Si(001)-(2×1) surface terminated with hydrogen except at the reaction site, band of the Ge-H stretch of GeH2 bonded to two Si (the lower in wavenumber of 2 such; one mode per cell) at the reacting site before the step Cl* + H* → HCl(g) (with one atom from each of two neighbouring top atoms that aren't dimerised (SiH-Cl and GeH-H); each site atom also has an outer H), 2.4 nm² surface cell by r2SCAN+rVV10 → harmonic wavenumber 2083 cm-1, anharmonic wavenumber (Morse estimate) 2003 cm-1, harmonic wavenumber with D in place of H 1481 cm-1
3C-SiC (F-43m), substitutional gallium on the carbon site (Ga_{C}), q = -1, n_def = 1 × 10²⁰ cm⁻³, no scattering by free carriers by PBEsol (partly with r2SCAN force constants) + T-matrix and Boltzmann transport (remark: the same calculation in r2SCAN missed its lab check on dopants that give free carriers; the defect's scattering is probably a little low; may not be converged in the phonon mesh) → lattice thermal conductivity at 300 K (with only the defect's force-constant change) 266 W/(m K)
adsorbate-free Ir (111) facet, C atom (bonded to 3 H and Si; one of 2 alike) of intact adsorbed SiMe2(NMe2)2, adsorbate coverage of 0.98 per nm² by r2SCAN+rVV10 → shortest bond length C-H 1.09 Å, longest bond length C-H 1.10 Å, bond length C-Si 1.85 Å, height above the adsorbate-free surface's top heavy atom 3.3 Å
gas-phase reaction WF2Cl4 → WF2Cl3 + Cl by a collision-limit estimate on ωB97M(2)//PBE0-D3(BJ) (remark: not checked against measurements) → log10 of an upper bound on the high-pressure rate constant in s⁻¹ (200 °C) -7.9, log10 of an upper bound on the high-pressure rate constant in s⁻¹ (300 °C) -3.4, log10 of an upper bound on the high-pressure rate constant in s⁻¹ (400 °C) -0.3
amorphous InGaZnO4 with a surface OH density of 6.9 nm⁻², C atom (bonded to 2 H and C, and to Ga of the surface) of intact adsorbed C2H4, adsorbate coverage of 0.86 per nm² by r2SCAN on r2SCAN+rVV10 geometries (remark: one small patch, and a learned potential made the glass; the surface is metastable, as it has a lower form; a bond of the surface opens) → Bader charge of C (ground state) -0.38 e, Bader charge of C (with the core hole, counting its charge) -1.18 e, adsorbate's gain of Bader electrons with the core hole (which overstates the charge transfer) 0.44
bare (110) face of molybdenum, reaction [C5H7O2]* + MoCl5 → Cl* + [C5H7O2]MoCl4* at a full inhibitor layer of acetylacetone (enol) (bound by Hacac → C5H7O2* + ½ H2; 3.3 per nm²), 1.54 nm² periodic slab, gas held at 10 Pa by transition-state theory on optB88-vdW//r2SCAN+rVV10 (remark: not checked against measurements; each molecule is taken to wait as the bound ion; from a constrained structure, not a true saddle; with estimated vibrations) → log10 of the reverse rate constant in s⁻¹ (400 °C) 4.9
gas-phase dissociative electron attachment e⁻ + nPrSH → CH3CH2CHSH + H⁻, parent molecule: 1-propanethiol by PBE0-D3(BJ)//ωB97X-D3(BJ) (remark: not checked against measurements) → thermochemical threshold energy at 0 K 3.22 eV
W (Im-3m), bound vacancy–chlorine pair, Cl coordination: 9 W, incl. E_f(vacancy), Cl source: Cl2 gas by RPBE on rescaled r2SCAN geometries (remark: not checked against measurements) → solution energy (without zero-point energy) 4.54 eV, solution energy (with zero-point energy from r2SCAN) 4.56 eV